Simulation summary

PBEsol gives Gd incorporated on the Y sublattice (Gd<sub>Y</sub>) in LaRu<sub>2</sub>Si<sub>2</sub>Y (P4mm, #99) (1 in every 4 substituted) a lattice parameter a of 4.187 Å, a unit cell dimension c of 6.790 Å, an average bond length at the dopant site (10 nearest neighbors) of 3.095 Å and an atomic volume change ΔΩ/Ω<sub>0</sub> of 0.182 %.